Simulation summary

Formula, Symmetry, Case, Theory, Remark, Result
SiC, P63mc, "N on Si's site at the single Shockley stacking fault (3,1) on (0001), 4H polytype, Zhdanov numbers counted towards the Si face, charge +1, relative to its cubic site in the bulk on the polar fault's lower-energy side", r2SCAN (VASP), not checked against measurements; uncertain by about 0.005 eV from the potential step across the fault, "site energy (0.9 Å from the fault's middle towards the anion face, in cubic stacking) 0.065 eV; site energy (1.6 Å from the fault's middle towards the cation face, in hexagonal stacking) 0.138 eV; site energy (3.5 Å from the fault's middle towards the anion face, in cubic stacking) -0.012 eV; site energy (4.1 Å from the fault's middle towards the cation face, in hexagonal stacking) 0.068 eV; site energy (14.2 Å from the fault's middle towards the cation face, in hexagonal stacking) 0.072 eV"
Ge, Fd3̄m, "N substituting for Ge at an extrinsic stacking fault (ESF) on (111), charge state +1, relative to its bulk site", PBEsol on rescaled r2SCAN geometries (VASP), not checked against measurements, "site energy (1.2 Å from the fault's middle, in cubic stacking) -0.002 eV; site energy (2.0 Å from the fault's middle, in hexagonal stacking) -0.030 eV; site energy (5.3 Å from the fault's middle, in cubic stacking) -0.025 eV"